Computed values

Formula & System & Method & Remark & Result \\
\hline
isolated slab with 6 metal-atom layers built from bulk ferroelectric Pca21 Hf₀.₅Zr₀.₅O₂ in the (001) orientation & polar axis c, Hf and Zr in alternate planes, 1×2 cell, with 2 × (OH⁻ added on the positive face and H⁺ added on the negative face), doped with 1 La for Hf and 1 interstitial H per 53 Å² cell, dopants in the middle layers & PBEsol on r2SCAN+rVV10 geometries & not checked against measurements; includes a lasting rearrangement of the host & solution energy relative to hexagonal La₂O₃, H₂O and monoclinic HfO₂ -0.162 eV per La \\
amorphous In-Ga-Zn oxide (In:Ga:Zn = 1:1:4) & O atom (bonded to 1 Ga and 2 Zn; 2.91 Å from the defect) at an O vacancy holding one H (charge -1; as H on metal; the missing O was bonded to 4 Zn; nearest metals Zn at 1.1 Å, Zn at 1.6 Å, Zn at 2.2 Å, Zn at 3.2 Å and Zn at 3.3 Å) & r2SCAN & such values missed their lab check; a learned potential made the glass; metals trap two of the electrons, and in HSE06 such forms are almost never as stable as charge +1; includes a lasting rearrangement of the glass & ¹⁷O NMR quadrupolar coupling parameter C_Q -4.77 MHz; quadrupolar asymmetry parameter η_Q 0.34 \\
reaction Mo(CO)₃(PF₃)⁺(g) → Mo(CO)₂(PF₃)(g) + CO⁺(g) & - & ωB97M-V//ωB97X-D3(BJ) & not checked against measurements; far from the other functionals & 0 K dissociation energy 7.86 eV \\
a-SiO₂ surface at a coverage of 4.1 OH/nm² & band of the C-C stretch of CH bonded to two C and Hf (the higher in wavenumber of 2 such; 2 modes per cell) at the reacting site before the step O-H* + O-Hf(C5H5)(NMe2)2* → (O)2Hf(C5H5)(NMe2)* + HNMe2 (earlier: HfCp(NMe2)3 binds at O-H and loses NMe2 as HNMe2), cell area 1.5 nm² & r2SCAN+rVV10 & such values missed their lab check in r2SCAN+rVV10; one small patch, and a learned potential made the glass & lowest harmonic frequency in the band 1389 cm⁻¹; ω_harm (highest mode of the band) 1395 cm⁻¹ \\
a-InGaZnO₄ & O atom (bonded to 2 Ga and 1 Zn; 3.04 Å from the defect) at interstitial H (charge -1; as H on metal; nearest metals Zn at 1.8 Å, In at 2.0 Å, Ga at 2.8 Å, Ga at 3.1 Å and In at 3.2 Å) & LAK on r2SCAN geometries & such values missed their lab check; a learned potential made the glass; usually not the lowest form at this charge & ¹⁷O NMR quadrupolar coupling parameter C_Q 5.41 MHz \\
β-Si3N4(0001) with 6.0 OH and 6.0 NH per nm² & tetrakis(dimethylamido)hafnium adsorbed on a full inhibitor layer of (dimethylamino)trimethylsilane (bound by SiMe3(NMe2) + H* → SiC3H9* + C2H7N; 2.0 per nm²), less one molecule per cell,, 1.50 nm² cell & HSE06-D3(BJ)//r2SCAN+rVV10 & not checked against measurements; the slab has a lower form & adsorption energy for molecular (undissociated) adsorption, negative if favourable -1.36 eV \\
P6_3mc GaN with a substitutional Se_N concentration of 9.2×10²⁰ cm⁻³ (2.08% of N sites) & periodic charge-neutral doping, pristine r2SCAN lattice constants, SOC not included & r2SCAN & not checked against measurements & Fermi velocity relative to that of the undoped band, corrected for supercell zone folding 0.99; unfolded-band spectral weight at k_F 95 %; selenium admixture in the band at the Fermi energy 0.6 %; percentage contribution of the replaced atom to the undoped band at the Fermi level 1.4 % \\
Ru(0001) (clean surface) & reaction Ru(tmm)(CO)3 → Ru(tmm)(CO)2* + CO* (Ru(tmm)(CO)3 = tricarbonyl(trimethylenemethane)ruthenium) at a full inhibitor layer of iodoethane (bound by EtI → C2H4* + I* + ½ H2; 2.5 per nm²), less one molecule per cell,, 1.57 nm² supercell & rev-vdW-DF2//r2SCAN+rVV10 & not checked against measurements; from a constrained structure, not a true saddle; the inhibitors move aside, over an unknown barrier & TS energy relative to separated reactants -2.53 eV; transition-state energy relative to the adsorbed state 0.37 eV; shift of the transition-state energy by the inhibitor, inhibited less uninhibited surface, each at its best site 0.81 eV \\